Computed values

Calculations on La3Pt2CuIn3 (P-62m, hexagonal) with SevenNet-l3i5 (machine-learned potential) yield an average volume per atom of 24.2 Å³/atom.